First-principles data

When the WO(CH3)F3* + H* → WOF3* + CH4* step on the (110) surface of W is calculated with rev-vdW-DF2 (remark: this method puts whole depositions too far uphill), the ΔE_rxn (species adsorbed separately) is -0.20 eV.
We ran ωB97M-V/SMD//B3LYP-D4 on the aqueous cleavage of the Zn-O bond of Zn(OH)(H2O)2-OIn(OH)2(H2O) (a cluster model of an oxide of In, Ga, Zn or Sn, such as IGZO or ITO) by water (neat H₂O, hydrolytic route, 3 added explicit H₂O) (remark: this method missed its lab check; the change with temperature is unreliable; the metal has fewer neighbors than in many solids, so may react far more easily than its film; the metal may hold too few waters; ωB97M-V's barriers on metals are below measured ones; forms with a further bridge, which can be much lower, were left out) and found that its largest free energy barrier at 80 °C measured from the reactants or any preceding minimum is 38.4 kJ mol⁻¹, its per-bond log10 TST rate (rate in s⁻¹) in water alone at T = 80 °C is 7.2, its largest free energy barrier at 160 °C measured from the reactants or any preceding minimum is 53.2 kJ mol⁻¹ and its per-bond log10 TST rate (rate in s⁻¹) in water alone at T = 160 °C is 6.5.
When the reaction Hf(NEtMe)4 → Hf(NEtMe)3* + NEtMe* (Hf(NEtMe)4 = tetrakis(ethylmethylamido)hafnium) at a full inhibitor layer of butanethiol (bound by BuSH → C4H9S* + ½ H2; 6.1 per nm²), less one molecule per cell, on clean Cu(111) surface (in-plane cell area 1.48 nm², pressure of the gas 10 Pa) is calculated with transition-state theory on rev-vdW-DF2//r²SCAN+rVV10 (remark: not checked against measurements; a surface atom is drawn up, over an unknown barrier; from a constrained structure, not a true saddle; the final products' energy is unknown; with estimated vibrations), the log10 of net reaction events per site per second at 150 °C, disregarding competing reactions is -43.8, the log10 of net reaction events per site per second at 250 °C, disregarding competing reactions is -36.5 and the log10 of net reaction events per site per second at 350 °C, disregarding competing reactions is -31.6.
We ran PBEsol at r²SCAN's lattice on the N_O–H_i center in baddeleyite-type HfO2 (charge +2, at a 3-fold site of O, C1 symmetry, local vibrational mode: the 2nd highest of 3, a bend or wag of H across its bond to N) and found that its harmonic frequency is 1399 1/cm.
We ran r²SCAN+rVV10 on polar orthorhombic (Pca21) Hf0.5Zr0.5O2 with Ti on 12.5% of the cation sites ((111) film at 0% biaxial strain, one quasi-random Hf14Zr14Ti4O64 cell, single domain, axis 1 the long one and 3 along the polarization as counted from fluorite) (remark: not checked against measurements) and found that its substrate-clamped piezoelectric constant d33,f in the out-of-plane direction is -3.86 pm/V.
We ran B3LYP-D4/C-PCM on the first transition state in the aqueous oxidation of the Ge-Si bond of GeH2(SiH3)-SiH3 (a cluster model of SiGe) by H2O2 (3 further explicit waters, etchant at 1 mol/L, multistep oxidation; at this point: Si-O forms and 2 H transfers) and found that its germanium–silicon separation along the bond to the leaving group is 2.412 Å and its absolute value of the imaginary frequency is 322 1/cm.
When the reaction of water with Si(SiH3)3-Br (a cluster model for silicon previously etched with a halogen) that breaks the Si-Br bond in aqueous solution (+3 explicit H2O, pure H2O, direct, no adduct, not the lowest path found) is calculated with ωB97M-V/C-PCM//B3LYP-D4 (remark: this method missed its lab check; rough, as a constrained structure stands in for a saddle), the largest free energy barrier at 25 °C measured from the reactants or any preceding minimum is 29.3 kJ mol⁻¹.
We ran r²SCAN+rVV10 on the etch step *MoOCl + *Cl → MoOCl2(g) (the Mo is an adatom, and takes Cl from the terrace) on Mo(110) with 5.4 Cl/nm² on the terrace (1.12 nm² surface cell) (remark: not checked against measurements) and found that its surface reaction energy before product desorption is 0.23 eV.